Au2Ag8InSn (space group P-1) / BLYP (remark: doubtful: it includes the strain energy of another functional's geometry) / energy of mixing from AuAg4In and AuAg4Sn in the C2/m structure: 1.665 meV/atom